PBEsol predicts that MgGeS₂ (space group P4/mmm) has an incompressibility of 75 GPa.
rVV10 gives Si₄H₈N₂S₂ (space group C2/c) (-3% biaxial strain in the (100) plane) an electron effective mass m* of 1.46 m0.